DFT results

Compound & Space group & Case & Functional & Remark & Result & lab value \\
\hline
monoclinic titanium niobium oxide & - & - & r2SCAN+U & - & energy of formation -3.06 eV/atom & - \\
YPd4Cu6Au2 & Immm & (031) surface & r²SCAN & - & surface energy 1.50 J/m2 & - \\
Zr4TaMoC2N2 & Pmma & (001) surface & r²SCAN & - & surface energy 1.32 J/m2 & - \\
Al4La14Ba2O5Te2 & #139 & - & r2SCAN+rVV10 & - & net moment 0.00 μB/atom & - \\
bismuth oxide & #2 & - & HSE & - & calculated band gap 2.86 eV & Bi2O3 (tetragonal): band gap 2.78 eV \\
GdLiGe30Te24Se8 & #8 & - & r2SCAN+rVV10 & the magnetic order is undecided & lead of parallel spins over the best other order 0.0 meV per magnetic atom & - \\
PKU-5 (Al4B6O15) & - & - & a fit to the RPA's screening (on r2SCAN's bands) & - & inverse range of the screening 1.45 Å⁻¹ & - \\
GaNiCe & #189 & - & r²SCAN & - & bulk modulus 101 GPa & - \\